Calculated properties

Within r2SCAN meta-GGA, ScPt2Cd [Fm-3m] is found to have a mean atomic volume of 17 A^3/atom.